* theta-Al2O3 [C2/m], vacancy of Al, in its lowest form at each charge: r2SCAN (remark: a doubtful state; not checked against measurements) lowest principal value of the elastic dipole (positive if it expands the crystal) (charge -3, Fermi level at the valence band top) -17.5 eV, middle principal value of the elastic dipole (positive if it expands the crystal) (charge -3, Fermi level at the valence band top) 2.8 eV, highest principal value of the elastic dipole (positive if it expands the crystal) (charge -3, Fermi level at the valence band top) 12.4 eV
* monoclinic HfO2 [P21/c], Fe on Hf's site, charge +2, spin 3, about C1 symmetry, nucleus: O with 1 Fe at 2.04 Å and 3 Hf at 2.11 to 2.22 Å, 2.04 Å from the atom with the most spin: r2SCAN on HSE06 geometries (remark: a lower, rearranged state exists; in a test radical the isotropic part was over 25% off the all-electron value) isotropic ¹⁷O hyperfine coupling a -12.7 MHz, axial ¹⁷O hyperfine coupling b (A∥ = a + 2b) -2.95 MHz
* the reaction CN* → C* + N* on Mo(110) precovered with 10.7 O per nm², 1.12 nm² cell: harmonic transition-state theory on r2SCAN+rVV10//rev-vdW-DF2 (remark: the same calculation in rev-vdW-DF2 missed its lab check on clean surfaces' barriers; the layer rearranges into a higher form than its reference, and a lower one may exist; the layer has a lower arrangement that the search missed; the barrier may be far too high, as the path may not begin at the reactant's lowest pose; the surface itself rearranges) log10 of the backward rate constant in s⁻¹ (300 °C, per site at unit coverages) -9.7
* silicon (100) surface, initially bare with p(2×2) buckled dimers, after adsorption of 0.8 × 10¹⁴ HBr molecules/cm², reaction HBr(g) → HBr(surface, split or whole), surface area of 1.18 nm² per cell: RPBE//r2SCAN+rVV10 (remark: r2SCAN+rVV10 missed its lab check on metals) mean reaction energy (from zero up to this coverage) -2.37 eV
* an isolated pair of neutral H and Rh atoms, lowest electronic state found: scalar-relativistic r2SCAN highest occupied orbital energy (0.05 Å apart) -3.74 eV, highest occupied orbital energy (0.07 Å apart) -3.57 eV, highest occupied orbital energy (0.1 Å apart) -3.44 eV, highest occupied orbital energy (0.125 Å apart) -3.44 eV, highest occupied orbital energy (0.15 Å apart) -3.46 eV, highest occupied orbital energy (0.2 Å apart) -3.48 eV
* TaC [Fm-3m], Ni migration by the vacancy mechanism, on Ta's site, paired with a vacancy of Ta: PBEsol on r2SCAN geometries (remark: not checked against measurements) solute-vacancy binding energy (positive if they attract) -0.12 eV
* amorphous silicon oxyfluoride (SiOF) whose F atomic fraction is 7% (represented by Si36F8O68), reaction Si-F + NH3 → Si-NH2 + HF of one molecule with one Si-F bond, single site chosen for low product energy, bond length: 1.58 Å, attacked Si coordination: 1 F + 3 O, leaving F coordination: 1 Si: r2SCAN on r2SCAN+rVV10 geometries (remark: not checked against measurements; the glass is a bond-switching model) energy of the molecule beside the bond before it reacts (relative to the free gas and the empty glass) -0.10 eV
* CNC(CH3)NC* + O* -> CNC(CH2)NC* + OH* on Rh (111): RPBE//rev-vdW-DF2 (remark: not checked against measurements) reaction energy (each species adsorbed separately) 1.17 eV